DFT results

formula; symmetry; case; theory; lattice constant a [Å]; lattice constant c [Å]; density [g/cm³]; mean distance to the nearest neighbour [Å]; shortest distance from O to its first shell of neighbours [Å]; longest distance from O to its first shell of neighbours [Å]
tetragonal Lu2ScAlO6; I4/m, tetragonal; at p = 9 GPa; r²SCAN; 5.275; 7.547; 8.190; 1.943; 1.801; 2.287